Simulation summary

formula	space group	theory	remark	formation energy [eV/atom]
SrYAuSTe₂	No. 63	GGA-PBEsol	-	-1.33
ZrTiW	Imma	SCAN	doubtful: it includes the strain energy of another functional's geometry	-0.04